Computed values

We ran r²SCAN+U and HSE06 on monoclinic Sr2La2Cr3MoO12 (space group C2/m) and found that its strongest IR peak position is 585 cm⁻¹, its highest infrared intensity among the vibrational modes is 3460 km/mol, its ΣI_IR is 23515 km/mol and its largest ω_LO among the polar modes is 784 cm⁻¹.
We ran r²SCAN+U and HSE06 on spinel MgMn2O4 (space group I41/amd) and found that its strongest IR peak position is 495 cm⁻¹, its highest infrared intensity among the vibrational modes is 2549 km/mol, its ΣI_IR is 4735 km/mol and its largest ω_LO among the polar modes is 754 cm⁻¹.
We ran r²SCAN+U and HSE06 on cubic Ni3Sb4O6F6 (space group I-43m) and found that its strongest IR peak position is 721 cm⁻¹, its highest infrared intensity among the vibrational modes is 3484 km/mol, its ΣI_IR is 8734 km/mol and its largest ω_LO among the polar modes is 775 cm⁻¹.
We ran r2SCAN meta-GGA on tetragonal Sc2O2Te (space group I4/mmm) and found that its strongest IR peak position is 393 cm⁻¹, its highest infrared intensity among the vibrational modes is 3956 km/mol, its ΣI_IR is 6304 km/mol and its largest ω_LO among the polar modes is 602 cm⁻¹.
We ran r²SCAN and HSE06 on orthorhombic Cu3O2(AsO4) (space group Cmc21) and found that its strongest IR peak position is 467 cm⁻¹, its highest infrared intensity among the vibrational modes is 561 km/mol, its ΣI_IR is 4930 km/mol and its largest ω_LO among the polar modes is 904 cm⁻¹.
We ran r²SCAN+U and HSE06 on tetragonal erbium chromium oxide (ErCrO4) (space group I4122) and found that its strongest IR peak position is 771 cm⁻¹, its highest infrared intensity among the vibrational modes is 2220 km/mol, its ΣI_IR is 5684 km/mol and its largest ω_LO among the polar modes is 951 cm⁻¹.
When monoclinic silver ruthenium fluoride (AgRuF7) (space group P21/c) is calculated with r²SCAN+rVV10 and HSE06, the strongest IR peak position is 531 cm⁻¹, the highest infrared intensity among the vibrational modes is 536 km/mol, the ΣI_IR is 2822 km/mol and the largest ω_LO among the polar modes is 729 cm⁻¹.
We ran r²SCAN+rVV10 and HSE06 on orthorhombic cesium copper uranium selenide (CsCuUSe3) (space group Cmcm) and found that its strongest IR peak position is 143 cm⁻¹, its highest infrared intensity among the vibrational modes is 365 km/mol, its ΣI_IR is 923 km/mol and its largest ω_LO among the polar modes is 228 cm⁻¹.
When Mg3CdSe4 (space group P-43m) is calculated with r²SCAN+rVV10 and r²SCAN, the strongest IR peak position is 279 cm⁻¹, the highest infrared intensity among the vibrational modes is 1576 km/mol, the ΣI_IR is 1995 km/mol and the largest ω_LO among the polar modes is 333 cm⁻¹.
When Ca3SiO5 (space group P63mc) is calculated with r2SCAN meta-GGA, the strongest IR peak position is 921 cm⁻¹, the highest infrared intensity among the vibrational modes is 1624 km/mol, the ΣI_IR is 5997 km/mol and the largest ω_LO among the polar modes is 994 cm⁻¹.
We ran r²SCAN+rVV10 and r²SCAN on tetragonal barium strontium bismuth oxide (Ba2Sr2Bi2O) (space group I4/mmm) and found that its strongest IR peak position is 247 cm⁻¹, its highest infrared intensity among the vibrational modes is 1487 km/mol, its ΣI_IR is 2825 km/mol and its largest ω_LO among the polar modes is 284 cm⁻¹.
We ran r2SCAN meta-GGA on tetragonal YScO2S (space group P4mm) and found that its strongest IR peak position is 382 cm⁻¹, its highest infrared intensity among the vibrational modes is 2201 km/mol, its ΣI_IR is 4398 km/mol and its largest ω_LO among the polar modes is 652 cm⁻¹.
We ran r²SCAN+U and HSE06 on orthorhombic MnGeO4 (space group Cmmm) and found that its strongest IR peak position is 519 cm⁻¹, its highest infrared intensity among the vibrational modes is 2508 km/mol, its ΣI_IR is 6896 km/mol and its largest ω_LO among the polar modes is 826 cm⁻¹.
We ran r²SCAN+U+rVV10 and HSE06 on tetragonal rubidium manganese bromide (Rb2MnBr4) (space group I4/mmm) and found that its strongest IR peak position is 185 cm⁻¹, its highest infrared intensity among the vibrational modes is 284 km/mol, its ΣI_IR is 708 km/mol and its largest ω_LO among the polar modes is 216 cm⁻¹.
We ran r²SCAN+rVV10 and r²SCAN on Ag3VS4 (space group P-43m) and found that its strongest IR peak position is 393 cm⁻¹, its highest infrared intensity among the vibrational modes is 603 km/mol, its ΣI_IR is 658 km/mol and its largest ω_LO among the polar modes is 404 cm⁻¹.
We ran r2SCAN meta-GGA on rhombohedral magnesium indium gallium oxide (Mg3InGaO6) (space group R3m) and found that its strongest IR peak position is 511 cm⁻¹, its highest infrared intensity among the vibrational modes is 1651 km/mol, its ΣI_IR is 6169 km/mol and its largest ω_LO among the polar modes is 705 cm⁻¹.
When tetragonal B2AsP (space group I-42d) is calculated with r2SCAN meta-GGA, the strongest IR peak position is 774 cm⁻¹, the highest infrared intensity among the vibrational modes is 77.9 km/mol, the ΣI_IR is 132 km/mol and the largest ω_LO among the polar modes is 793 cm⁻¹.
We ran r2SCAN meta-GGA on KCaP3O9 (space group P-6c2) and found that its strongest IR peak position is 1244 cm⁻¹, its highest infrared intensity among the vibrational modes is 2157 km/mol, its ΣI_IR is 8942 km/mol and its largest ω_LO among the polar modes is 1334 cm⁻¹.
We ran r²SCAN+rVV10 and r²SCAN on rhombohedral rubidium thulium sulfide (RbTmS2) (space group R-3m) and found that its strongest IR peak position is 182 cm⁻¹, its highest infrared intensity among the vibrational modes is 1046 km/mol, its ΣI_IR is 1318 km/mol and its largest ω_LO among the polar modes is 301 cm⁻¹.
We ran r²SCAN and HSE06 on CuAlCr4S8 (space group F-43m) and found that its strongest IR peak position is 428 cm⁻¹, its highest infrared intensity among the vibrational modes is 1975 km/mol, its ΣI_IR is 4189 km/mol and its largest ω_LO among the polar modes is 452 cm⁻¹.
When tetragonal magnesium gallium aluminum selenide (MgGaAlSe4) (space group I-4) is calculated with r²SCAN+rVV10 and r²SCAN, the strongest IR peak position is 350 cm⁻¹, the highest infrared intensity among the vibrational modes is 517 km/mol, the ΣI_IR is 1986 km/mol and the largest ω_LO among the polar modes is 398 cm⁻¹.
We ran r²SCAN+U and HSE06 on orthorhombic Rb2CrCl5·H2O (space group Pnma) and found that its strongest IR peak position is 3519 cm⁻¹, its highest infrared intensity among the vibrational modes is 2577 km/mol, its ΣI_IR is 5465 km/mol and its largest ω_LO among the polar modes is 3546 cm⁻¹.
We ran r²SCAN+U and HSE06 on Co2(SeO3)F2 (space group Pnma) and found that its strongest IR peak position is 694 cm⁻¹, its highest infrared intensity among the vibrational modes is 796 km/mol, its ΣI_IR is 3197 km/mol and its largest ω_LO among the polar modes is 816 cm⁻¹.
We ran r²SCAN+U and HSE06 on Ti5O9 (space group P1) and found that its strongest IR peak position is 290 cm⁻¹, its highest infrared intensity among the vibrational modes is 2018 km/mol, its ΣI_IR is 23747 km/mol and its largest ω_LO among the polar modes is 815 cm⁻¹.